Computed values

GGA-PBEsol gives SnAu2Pd2 (#139) (lattice fixed to that of Pd2Au2Al) a resistivity times mean free path, ρλ (along c) of 11.65 10⁻¹⁶ Ω m².

r²SCAN predicts that InPt2Sr2Si (#99) has a resistivity times mean free path, ρλ (along c) of 29.36 10⁻¹⁶ Ω m².

r²SCAN gives AlY2CaO (#123) a resistivity times mean free path, ρλ (along c) of 31.39 10⁻¹⁶ Ω m².

r²SCAN predicts that Li2In (I4/mmm) (on the lattice of Mg2In) has a resistivity times mean free path, ρλ (along c) of 18.15 10⁻¹⁶ Ω m².

GGA-PBEsol predicts that Al4CuTi (#123) has a resistivity times mean free path, ρλ (along c) of 15.17 10⁻¹⁶ Ω m².

GGA-PBEsol predicts that InSn3 (I4/mmm) has a resistivity times mean free path, ρλ (along c) of 6.531 10⁻¹⁶ Ω m².

r²SCAN predicts that LaRu2GeSi (I4mm) (on the lattice of LaCo2GeSi) has a resistivity times mean free path, ρλ (along c) of 9.898 10⁻¹⁶ Ω m².

r²SCAN predicts that InCo2Ge2 (#164) has a resistivity times mean free path, ρλ (along c) of 42.28 10⁻¹⁶ Ω m².